First-principles data

Formula, Symmetry, Case, Theory, Remark, ΔE_sub [eV]
WMo3S4Te4, P3m1, "point defect Re_Mo (site 1 of 3), 1/9 substitution", r²SCAN+rVV10, -, 1.6
HfReS2Se2, P-6m2, "point defect As_S, 1/8 substitution", PBE+D3(BJ), -, 0.4
AlB3P2As2, R3m, "point defect Ge_As (3-fold site), 1/8 substitution", LDA, -, 0.5
Mg2Pb3SnS6, P3m1, "point defect Te_S (site 2 of 6), 1/18 substitution", SevenNet-0 (machine-learned potential), -, 0.7
CoNi4Si10, Immm, "point defect Zn_Ni (site 2 of 2), 1/8 substitution", PW91, doubtful: it includes the strain energy of another functional's geometry, 3.0
TiPtSe4, P-3m1, "As substituting for Se (next to 3 Ti), 1 in 16", PBE+D3(BJ), -, 1.2
B2 NiMn, Pm-3m, "point defect Ag_Ni, 1/16 substitution", PET-OMat-S (machine-learned potential), -, 1.4
TaMoS2Se2, P3m1, "point defect Sb_Se (next to 3 Mo), 1/8 substitution", rev-vdW-DF2, -, 2.0
AgAl3, Cmmm, "point defect In_Al (next to 4 Ag and 8 Al), 1/24 substitution", PBEsol, -, 0.4
RuIr2NiSi8, Cmmm, "point defect Zn_Ir, 1/4 substitution", PBEsol, -, 2.4
Hf2ZrSnO8, Pmmm, "point defect La_Hf (site 1 of 2), 1/4 substitution", PET-OMat-S (machine-learned potential), -, 3.7
Sr2NCl, R-3m, "O substituting for N, under +1% of biaxial strain in the (0001) plane, 1 in 7", PBEsol, -, -2.9
Ti2C, I41/amd, "point defect N_C, 1/8 substitution", MACE-MPA-0 (machine-learned potential), -, -1.8
MnS, R-3m, "Bi substituting for Mn, 1 in 14", PET-OMat-S (machine-learned potential), -, 2.0
Pt3Cd, Pm-3m, "point defect Pb_Cd, 1/8 substitution", r2SCAN, -, 0.5
Si5C3Ge2, Cm, "point defect Bi_Si (site 5 of 5), 1/15 substitution", r²SCAN+D3(BJ), doubtful: it includes the strain energy of another functional's geometry, 2.2
WMo3Se4Te4, P3m1, "point defect Br_Te (site 1 of 4), 1/16 substitution", PET-MAD-S 1.6 (machine-learned potential), doubtful: it includes the strain energy of another functional's geometry, 0.3
rocksalt AlAs, -, "point defect Si_Al, 1/16 substitution", LDA, doubtful: it includes the strain energy of another functional's geometry, 0.8
Sn2CSi, P-4m2, "point defect Bi_Sn, 1/16 substitution", PBEsol, -, 1.1
TiMoS2Te2, P3m1, "point defect Sn_Ti, 1/4 substitution", MACE-MPA-0 (machine-learned potential), doubtful: it includes the strain energy of another functional's geometry, 2.9
Zn5SeTe4, R3m, "Ag substituting for Zn (site 1 of 5), 1 in 20", MACE-MPA-0+D3(BJ) (machine-learned potential), -, 1.1
pyrite-type PdSe2, -, "point defect Co_Pd, 1/8 substitution", SevenNet-l3i5 (machine-learned potential), -, 0.0
ZrGeO4, P4/nbm, "Bi substituting for Ge, 1 in 4", r2SCAN, -, 3.9
β-BiI, -, "point defect Sn_Bi (3-fold site), 1/12 substitution", MACE-MPA-0+D3(BJ) (machine-learned potential), -, 0.5